[RPBE//r2SCAN+rVV10] otherwise H-covered Si(001)-2×1 with rebonded SB steps, reaction In(CH3)3(g) → In(CH3)2* + CH3* (dissociative adsorption) at two neighbouring rebonded atoms at a step's foot (bare Si and bare Si), 4.73 nm² cell (remark: r2SCAN+rVV10 missed its lab check on barriers; a barrierless path may exist; a lower path may exist): activation barrier relative to the adsorbed state = 0.32 eV, transition-state energy relative to the separated reactants = 0.43 eV, reverse reaction barrier = 2.89 eV, Ea,overall (largest energy increase from any state to a later one) = 0.43 eV
[HSE06-D3(BJ)//r2SCAN+rVV10] β-ZrF4(100), ligand transfer F* + TiCl4 → Cl* + TiFCl3, which hands Cl to a top Zr atom (originally bonded to 6 F; already with 1 Cl in place of as many F), 1.54 nm² cell (remark: not checked against measurements): adsorption energy E_ads prior to reaction, with negative values for exothermic adsorption = -0.77 eV, energy change of reaction, separated reactants to products after desorption = 0.24 eV, energy change from the separated reactants to the products as adsorbed, desorption not included = -0.39 eV, E_des(product) = 0.63 eV